DFT results

Task: estimate the ωB97M-V//ωB97X-D3(BJ) result for the protolysis CrO2Cl2 + CH3CH(CH3)OH → CrO2(CH3CH(CH3)O)Cl + HCl (gas phase).
Answer: quantum tunnelling correction factor at 100 °C from the Eckart model for the highest transition state 1.5, quantum tunnelling correction factor at 200 °C from the Eckart model for the highest transition state 1.3, quantum tunnelling correction factor at 300 °C from the Eckart model for the highest transition state 1.2 and quantum tunnelling correction factor at 400 °C from the Eckart model for the highest transition state 1.1

Q: What does r²SCAN+rVV10 give for the reaction Si-O + HCl → Si-Cl + H-O of one molecule with one Si-O bond in amorphous phase of Zn2SiO4 (at one 1.63 Å bond picked for a low transition state, with the attacked Si bonded to 4 O, and the leaving O to 1 Si and 2 Zn at angles of 98° and 110° to the bond) (remark: this method missed its lab check on reaction energies; a learned potential made the glass; other bonds change too; the search is unsure in glasses with a metal; the molecule splits at another bond first)?
A: The reaction free energy (25 °C, 1 bar of each gas) is 1.99 eV, the reaction free energy (400 °C, 1 bar of each gas) is 2.58 eV and the reaction free energy (900 °C, 1 bar of each gas) is 3.34 eV.